DFT results

An ultrathin sheet of TaSn2Se6 was studied in DFT-HSE06, where its E_vac − E_F equals 5.33 eV.